Computed values

Q: What does harmonic transition-state theory on RPBE//rev-vdW-DF2 give for cyclo[CCCH2CHCCHCH2CH]* + * → cyclo[CCCH2CHCCCH2CH]* + H* over Ir(111)?
A: The log10 of the forward rate constant in s⁻¹ (200 °C) is 6.9, the log10 of the forward rate constant in s⁻¹ (300 °C) is 8.0, the log10 of the forward rate constant in s⁻¹ (400 °C) is 8.8 and the log10 of the backward rate constant in s⁻¹ (300 °C, per site at unit coverages) is 6.5.

Task: estimate the harmonic transition-state theory on optB88-vdW//rev-vdW-DF2 result for the reaction (Cp)* → cyclo[CCHCHCHCH]* + H* on Si-terminated CoSi2(111) precovered with 16.1 Si per nm² (1.12 nm² cell) (remark: the same calculation in rev-vdW-DF2 missed its lab check on clean surfaces' barriers; the barrier may be too high, as the path starts above the reactants' lowest state).
Answer: log10 of the forward rate constant in s⁻¹ (200 °C) -1.1, log10 of the forward rate constant in s⁻¹ (300 °C) 1.5, log10 of the forward rate constant in s⁻¹ (400 °C) 3.4 and log10 of the backward rate constant in s⁻¹ (300 °C, per site at unit coverages) 2.2

Task: estimate the harmonic transition-state theory on r2SCAN+rVV10//rev-vdW-DF2 result for the reaction Ru(PF3)4* → Ru(PF3)3* + PF3* on Ru/Si-terminated CsCl-type RuSi(110) (remark: the same calculation in rev-vdW-DF2 missed its lab check on barriers; the saddle has no imaginary mode on a rigid slab).
Answer: log10 of the forward rate constant in s⁻¹ (200 °C) 12.3, log10 of the forward rate constant in s⁻¹ (300 °C) 12.3, log10 of the forward rate constant in s⁻¹ (400 °C) 12.3 and log10 of the backward rate constant in s⁻¹ (300 °C, per site at unit coverages) -3.5

Q: What does harmonic transition-state theory on optB88-vdW//rev-vdW-DF2 give for TiF2* → TiF* + F* on the Si/Ti-terminated C54-TiSi2(131) surface (lattice parameters a < b < c) (remark: the same calculation in rev-vdW-DF2 missed its lab check on barriers; the saddle has no imaginary mode on a rigid slab; the surface itself rearranges)?
A: The log10 of the forward rate constant in s⁻¹ (200 °C) is 0.9, the log10 of the forward rate constant in s⁻¹ (300 °C) is 3.0, the log10 of the forward rate constant in s⁻¹ (400 °C) is 4.4 and the log10 of the backward rate constant in s⁻¹ (300 °C, per site at unit coverages) is 10.6.

Task: estimate the harmonic transition-state theory on r2SCAN+rVV10//rev-vdW-DF2 result for the decomposition of adsorbed CH3C(CH)CH2 to adsorbed CH3C(CH)CH and adsorbed H on the nitrogen-terminated (10-11) face of ε-TaN (remark: the same calculation in rev-vdW-DF2 missed its lab check on barriers).
Answer: log10 of the forward rate constant in s⁻¹ (200 °C) 6.7, log10 of the forward rate constant in s⁻¹ (300 °C) 7.8, log10 of the forward rate constant in s⁻¹ (400 °C) 8.7 and log10 of the backward rate constant in s⁻¹ (300 °C, per site at unit coverages) 2.1

Q: What does harmonic transition-state theory on rev-vdW-DF2 give for the reaction TiCl4* + H* → TiCl3* + HCl* on N/Ti-terminated TiN(100) (remark: this method missed its lab check on barriers; the saddle is only one stage's, and another may be higher; freeing the products takes more than this barrier; DFT didn't follow the whole path; a reactant or product has no intact minimum)?
A: The log10 of the forward rate constant in s⁻¹ (200 °C, per site at unit coverages) is -8.0, the log10 of the forward rate constant in s⁻¹ (300 °C, per site at unit coverages) is -4.2 and the log10 of the forward rate constant in s⁻¹ (400 °C, per site at unit coverages) is -1.5.

Task: estimate the harmonic transition-state theory on optB88-vdW//rev-vdW-DF2 result for the reaction Ru(EtCp)(dmpd)* → Ru(EtCp)* + dmpd* on Ru(10-11) (dmpd: 2,4-dimethylpentadienyl) (remark: the same calculation in rev-vdW-DF2 missed its lab check on barriers; the path may rise further; only an estimate, as no saddle converged).
Answer: log10 of the forward rate constant in s⁻¹ (200 °C) 8.0, log10 of the forward rate constant in s⁻¹ (300 °C) 8.8, log10 of the forward rate constant in s⁻¹ (400 °C) 9.4, log10 of the backward rate constant in s⁻¹ (300 °C, per site at unit coverages) -20.8 and log10 of the reaction probability per collision from the gas (300 °C) 0.0

Q: What does harmonic transition-state theory on rev-vdW-DF2 give for Rh(C2H4)F5(a) → RhF5(a) + C2H4(a), RhAl(110), Al/Rh termination (remark: this method missed its lab check on barriers; only an estimate, as no saddle converged; further bonds break past the saddle)?
A: The log10 of the forward rate constant in s⁻¹ (200 °C) is 3.2, the log10 of the forward rate constant in s⁻¹ (300 °C) is 5.1, the log10 of the forward rate constant in s⁻¹ (400 °C) is 6.5 and the log10 of the backward rate constant in s⁻¹ (300 °C, per site at unit coverages) is -6.8.